Calculated properties

compound  space group  system  theory  ionization energy [eV]
tetragonal InAl4Sb5  I-4m2  (100) surface, 8.8 Å thin film  HISS+SOC  5.30
orthorhombic InGaAl3Sb5  Imm2  (010) surface, 4.4 Å thin film  mBEEF  5.27
monoclinic Y2OS2  P21/c  (001) surface, 10.1 Å thin film  HSE03  6.58
tetragonal Sn3Ge2Si  I-4m2  (100) surface, 4.3-Å-thick slab passivated with hydrogen  DFT (LDA)  4.88